{"formula": "beta-gallium sesquioxide", "sg": "C2/m", "case": "nearest-neighbor C_O–Fe_Ga pair, charge +1, spin 2, on the Ga site with 6 O at a mean 2.00 Å and the O site with 3 Ga at a mean 1.87 Å, about Cs symmetry, nucleus: Ga with 6 O at 1.93 to 2.08 Å, 3.08 Å from the atom with the most spin, mean of 2 alike", "xc": "r2SCAN on HSE06 geometries", "remark": "may be spin-contaminated", "⁶⁹Ga quadrupolar coupling constant C_Q [MHz]": 11.5, "Voronoi spin population of the atom [electrons]": 0.004}
{"formula": "wurtzite GaN", "sg": "P63mc", "case": "Li on Ga's site next to interstitial Be, charge +1, spin 1/2, about Cs symmetry, nucleus: Ga with 4 N at 1.94 to 1.95 Å, 4.73 Å from the atom with the most spin, mean of 2 alike", "xc": "DD-PBE0 on HSE06 geometries", "⁶⁹Ga quadrupolar coupling constant C_Q [MHz]": -3.32, "Voronoi spin population of the atom [electrons]": 0.003}